{"compound": "hexagonal K6MgO4(11-20) surface", "space_group": "P63mc", "system": "K-terminated, with KO beneath", "method": "r2SCAN", "remark": "The ionisation energy lies outside the usual range, so it may be wrong", "Δz of surface K (positive away from the slab center) [Å]": -0.10}